BaSrTe4O12 in Amm2 was studied in MACE-MPA-0 (machine-learned potential), where its formation energy from the elements equals -1.70 eV/atom.
Mg4S2TeSe in #6 was studied in PET-MAD-S 1.6+D3(BJ) (machine-learned potential), where its formation energy from the elements equals -1.46 eV/atom.
Within DFT-PBE, YVSi2 in #26 is found to have a formation energy from the elements of -0.40 eV/atom.
Within DFT (LDA), Y3Ni2PdAl3 in P-6 is found to have a formation energy from the elements of -0.74 eV/atom.
NiCuAl2 in #123 was studied in PET-OMat-S (machine-learned potential), where its formation energy from the elements equals -0.44 eV/atom.
MnZnSe2 in P3m1 was studied in DFT (LDA) (remark: doubtful: it includes the strain energy of another functional's geometry), where its formation energy from the elements equals -0.43 eV/atom.
ZrTiN2 in P4/mmm was studied in WC (remark: doubtful: it includes the strain energy of another functional's geometry), where its formation energy from the elements equals -1.87 eV/atom.
Within DFT-PBEsol, Zr6CO in #149 is found to have a formation energy from the elements of -0.98 eV/atom.